DFT results

AuAg2GeSe4 in I-4, Sb substituting for Ag (site 2 of 2), 1 in 8 by r²SCAN => average DOS within approximately ±0.4 eV of the Fermi level 0.434 states/eV per atom
Hf3P in No. 82, Ti_Hf (14-fold site), 8.33% Ti doping by OFR2 => average DOS within approximately ±0.4 eV of the Fermi level 0.701 states/eV per atom
B6Y in No. 221, Sb_Y, 1 in every 8 substituted by GGA-PBEsol => average DOS within approximately ±0.4 eV of the Fermi level 0.192 states/eV per atom
AgSb3Te4 in No. 139 by BLYP => average DOS within approximately ±0.4 eV of the Fermi level 0.474 states/eV per atom